Calculated properties

Formula	System	Theory	Remark	Result
amorphous-phase InGaZnO4	O atom (bonded to 1 In, 1 Ga and 2 Zn; to 1 In, 1 Ga and 1 Zn without the defect; 3.97 Å from the defect) at an O vacancy holding two H (charge 0; as one H on metal and a hydroxyl; the missing O was bonded to 3 In; nearest metals In at 2.0 Å, In at 2.2 Å, In at 2.3 Å, Zn at 3.0 Å and In at 3.2 Å)	HSE06 on r2SCAN geometries	such values missed their lab check; a learned potential made the glass; includes a lasting rearrangement of the glass	¹⁷O quadrupole coupling constant (C_Q) 4.07 MHz
Ni on 1L 1T-PtSe2 (one adsorbed atom)	-	r2SCAN+rVV10	-	closest Se separation at the energetically most favourable adsorption site 2.24 angstrom; vertical distance above the outermost atom of the clean surface, at the minimum-energy site 0.22 angstrom; q_Bader at the most stable adsorption site 0.38 e; magnitude of the adatom's Hirshfeld magnetic moment (spin only) at the lowest-energy site 0.00 μB
one O atom on free-standing graphene with a four-atom hole (one C and its three neighbours) whose 6 rim atoms each carry one H	-	HSE06-D3(BJ) on r2SCAN+rVV10 geometries	barely checked against measurements	BE at the most stable site (vs. gas-phase atom, positive if bound) 4.55 eV; formation energy at the deepest site with ½ O2 as reference -1.87 eV; energy of the most stable site referenced to the pristine-sheet adatom -2.95 eV
C on Si's site with added H near the interface of SiO2 on the polar faces of 4H-SiC	3.8 Å into the 4H-SiC from interface 2, the C face, (000-1), of 4H-SiC against SiO2	hybrid DFT (HSE06)	one site in one model; the passivant doesn't stay bonded at the defect; not checked against measurements	E_b (positive = bound) vs. H_i at 7.0 Å depth in 4H-SiC, E_F = E_VBM of 4H-SiC 1.63 eV; energy gained by moving H from an interstitial site 7.0 Å into 4H-SiC to the bound site, E_F at the gap centre of 4H-SiC 1.77 eV